Computed values

Compound, Symmetry, Method, Bulk elastic modulus [GPa]
orthorhombic As1 B1 In1 P1, I2₁2₁2₁, MACE-MPA-0 (machine-learned potential), 67
orthorhombic Ge4 Si4 Ta2 Ti1 W1, C222, PET-OMAD-S (machine-learned potential), 165